Computed values

At the r²SCAN level, Ga₄IrRu₂ (I4/mmm) shows a quadrupole coupling size (Ga) of 41.8 MHz and a highest NQR line (Ga) of 20.9 MHz. According to r²SCAN, kosnarite (KZr₂P₃O₁₂) has a quadrupole coupling size (Zr) of 7.73 MHz, a highest NQR line (Zr) of 2.32 MHz, a field gradient Vzz (P) of 0.39 ×10²¹ V/m² and a field gradient's asymmetry (P) of 0.71. At the r²SCAN level, Ir₆MnCr (P6̄m2) shows a quadrupole coupling size (Mn) of 8.49 MHz and a highest NQR line (Mn) of 2.44 MHz. According to r²SCAN, LiVO₅Te (P2₁2₁2₁) has a quadrupole coupling size (V) of 7.33 MHz, a highest NQR line (V) of 1.56 MHz, a field gradient Vzz (Te) of -52.8 ×10²¹ V/m² and a field gradient's asymmetry (Te) of 0.17. According to r2SCAN+rVV10, NiHo₅Sb₂ (Pnma) has a quadrupole coupling size (Sb) of 73.2 MHz and a highest NQR line (Sb) of 20.2 MHz. At the r²SCAN level, Mn2Ni9Zn (P4/mmm) shows a quadrupole coupling size (Zn) of 0.728 MHz and a highest NQR line (Zn) of 0.219 MHz. According to r²SCAN, Pt₁₄TiMg (P4/mmm) has a quadrupole coupling size (Ti) of 9.58 MHz and a highest NQR line (Ti) of 2.05 MHz. At the r²SCAN level, Ir₂CaO₆ (P3̄1m) shows a quadrupole coupling size (O) of 4.10 MHz and a highest NQR line (O) of 1.10 MHz.